DFT results

RbGa3S5 in P2_1/c was studied in r²SCAN+rVV10, where its bulk elastic modulus equals 24 GPa.
Within GGA-PBEsol, Y4PtAu3Sn4 in P-43m is found to have a bulk elastic modulus of 94 GPa.
Within r²SCAN+U, Cr2TiV2O10 in P2_1/m is found to have a bulk elastic modulus of 129 GPa.
Within r²SCAN+U, TaW3O12(NO2) in R-3m is found to have a bulk elastic modulus of 134 GPa.
Within r²SCAN, Ga4Bi3As in I-42m is found to have a bulk elastic modulus of 48 GPa.
Within r²SCAN+U, Bi3Ni2Sb3O14 in C2 is found to have a bulk elastic modulus of 128 GPa.
Within r²SCAN, TiGeTe in P4/nmm is found to have a bulk elastic modulus of 41 GPa.
Within r²SCAN+rVV10, Sr2YO3 in Immm is found to have a bulk elastic modulus of 115 GPa.
GeSiAs2 in R3m was studied in r²SCAN+D4, where its bulk elastic modulus equals 36 GPa.
Within r²SCAN+U, Ni3Pt3Rh4Ir2O18 in P3 is found to have a bulk elastic modulus of 233 GPa.
Within GGA-PBEsol, Mg5Al6O14 in Pmma is found to have a bulk elastic modulus of 172 GPa.
CaSn2S2 in P-3m1 was studied in r²SCAN+rVV10, where its bulk elastic modulus equals 48 GPa.
Fe2O(PO4) in C2/c was studied in r²SCAN+U, where its bulk elastic modulus equals 166 GPa.
Ba2C12HF in P-6m2 was studied in r²SCAN, where its bulk elastic modulus equals 139 GPa.
Within r²SCAN, potassium yttrium tetrafluoride in P4/mmm is found to have a bulk elastic modulus of 71 GPa.
Within r²SCAN, Y3BiSb2 in Immm is found to have a bulk elastic modulus of 62 GPa.